Simulation summary

1. CaY2TiO6 (space group R3): HSE12 calculated smallest direct gap 5.886 eV
2. Ba₃As₂ (space group P3̄m1): DD-RSH-CAM calculated smallest direct gap 1.192 eV